compound, functional, compliance-based force constant of the bond that breaks [N/m], net Bader charge on the leaving group in the reactant [e]
gas-phase reaction Os(CO)4 → Os(CO)3 + CO, PBE0-D3(BJ), 250, -0.20